Simulation summary

At the harmonic transition-state theory on RPBE//rev-vdW-DF2 level, the dissociation of adsorbed COH into adsorbed CO and H on Mo(110) shows a base-10 logarithm of the forward reaction rate constant in s⁻¹ at 200 °C of 4.3, a base-10 logarithm of the forward reaction rate constant in s⁻¹ at 300 °C of 5.8, a base-10 logarithm of the forward reaction rate constant in s⁻¹ at 400 °C of 6.9 and a log10 k_b (s⁻¹ per site, unit coverages) at 300 °C of -2.1. According to r2SCAN on HSE06 geometries, a substitutional Al impurity at the Ga site paired with F in an interstitial position (Al_Ga–F_i) in InGaZnO4 (indium gallium zinc oxide) (space group No. 10) (Ga and Zn ordered in rows, charge 0, spin 1/2, about C1 symmetry, nucleus: F with 1 Al at 1.78 Å and 2 Zn at 1.97 to 2.13 Å, part of the defect, 2.18 Å from the atom with the most spin) (remark: in a test radical the isotropic part was over 25% off the all-electron value) has an isotropic part of the fluorine-19 hyperfine coupling of 72.7 MHz and an axial component b of the fluorine-19 hyperfine interaction (A∥ = a_iso + 2b) of 101 MHz.